Computed values

## Zr3InN (space group Cmcm), wavelength: 633, thickness: 10
DFT (PBEsol) results
minimum ħω_p over polarizations: 2.26 eV
ratio of the second-largest to the largest principal plasma energy: 0.60
spectral reflectance at 633 nm: 52 %
−ε′/ε″ (633 nm): 0.00
L* colour parameter: 76
a* (redness/greenness): 0.00

## Ta₂ZnMg₃O₉ (space group P3c1, trigonal)
hybrid DFT (HSE06) results
calculated minimum direct band gap: 5.45 eV

## Na₃BO₃ (trisodium borate) (space group Cmc2₁, orthorhombic)
DFT (r2SCAN) results
formation energy ΔE_cp relative to the most competing phases: -71 meV/atom

## ordered Sn₀.₅Si₀.₅O₂ (space group Cmmm, orthorhombic)
hybrid DFT (HSE06) results
calculated minimum direct band gap: 4.26 eV
crystal density: 5.96 g/cm^3
formation energy ΔE_cp relative to the most competing phases: 231 meV/atom

## LaRu2P2 (space group I4/mmm)
DFT (r2SCAN) results
spin polarization of the current (negative for minority spin): 0.0 %

## BiGaPt₅ (space group P4/mmm, tetragonal)
DFT (r2SCAN) results
crystal density: 17.43 g/cm^3
formation energy ΔE_cp relative to the most competing phases: 110 meV/atom
cohesive energy: 5.03 eV atom⁻¹
total DOS at the Fermi energy: 0.15 per eV per atom

## Zn₂P₂Se₆ (zinc phosphorus triselenide) (space group P3̄1m, trigonal)
DD-RSH-CAM with spin-orbit coupling results
calculated difference between the lowest direct and fundamental band gaps (E_dir − E_g) in DD-RSH-CAM: 0.21 eV

## Ag3PS4 (space group Pmn21)
DFT (r2SCAN) results
ε_elec from r2SCAN: 6.44